Calculated properties

With r²SCAN, we obtain for Hf₅Ge₃ (P6₃/mcm, no. 193) a rms displacement at 298 K (Hf, c) of 0.067 Å, a rms displacement at 298 K (Hf, perpendicular to c) of 0.062 Å, a rms displacement at 298 K (Ge, c) of 0.076 Å and a rms displacement at 298 K (Ge, perpendicular to c) of 0.063 Å. Calculations on Gd2WO6 (P2/c) with r²SCAN yield a rms displacement at 298 K (Gd, a) of 0.069 Å, a rms displacement at 298 K (Gd, b) of 0.065 Å, a rms displacement at 298 K (Gd, c) of 0.065 Å, a rms displacement at 298 K (W, a) of 0.059 Å, a rms displacement at 298 K (W, b) of 0.053 Å and a rms displacement at 298 K (W, c) of 0.055 Å.